DFT results

crystal; space group; case; theory; result
CaCo3V4O12; R-3; -; r2SCAN linear response; mean-field Curie temperature from linear-response theory 300 K
Co3F8; Cmmm; transition: Curie; PBE+U linear response, mean field; mean-field Curie temperature from linear-response theory 252 K
SrLaCoFeO6; R3; transition: Curie; r2SCAN+U linear response; "mean-field Curie temperature from linear-response theory 756 K; Weiss constant θ from linear-response J_ij 338 K; magnon band width W_mag (linear-response method) 379 meV; linear-response spin-wave stiffness constant 206 meV Å²"
CsCoFeO4; I-4; transition: Curie; r2SCAN linear response, mean field; mean-field Curie temperature from linear-response theory 2415 K
CsMnBr4; R-3; transition: Curie; r2SCAN linear response, mean field; mean-field Curie temperature from linear-response theory 398 K
Mn2Co4InSb; P4/mmm; transition: Curie; PBE linear response, mean field; mean-field Curie temperature from linear-response theory 1051 K
Lu6VSb2; P-62m; transition: Curie; PBE linear response, mean field; mean-field Curie temperature from linear-response theory 253 K
MnFeGaO4; Imma; transition: Curie; r2SCAN linear response, mean field; mean-field Curie temperature from linear-response theory 966 K
Fe2IrSi; F-43m; transition: Curie; PBE linear response, mean field; mean-field Curie temperature from linear-response theory 1357 K
Co4Fe5Ge3O16; C2; transition: Curie; r2SCAN linear response; "mean-field Curie temperature from linear-response theory 901 K; Weiss constant θ from linear-response J_ij 39 K; magnon band width W_mag (linear-response method) 206 meV"
Fe3Co3Si2; P-4m2; transition: Curie; PBE linear response, mean field; mean-field Curie temperature from linear-response theory 1679 K
CoFe3O6; Cm; transition: Curie; r2SCAN+U linear response; mean-field Curie temperature from linear-response theory 899 K
Lu2Fe3Co; R-3m; transition: Curie; r2SCAN linear response, mean field; mean-field Curie temperature from linear-response theory 1877 K
TiMnCuBe3; R3m; transition: Curie; r2SCAN linear response; "mean-field Curie temperature from linear-response theory 1555 K; Weiss constant θ from linear-response J_ij 1555 K; magnon band width W_mag (linear-response method) 504 meV; linear-response spin-wave stiffness constant 1906 meV Å²"
NbV2O6; P42/mnm; transition: Curie; PBE linear response, mean field; mean-field Curie temperature from linear-response theory 595 K
CoRh2Zn; Fm-3m; transition: Curie; PBE linear response, mean field; mean-field Curie temperature from linear-response theory 979 K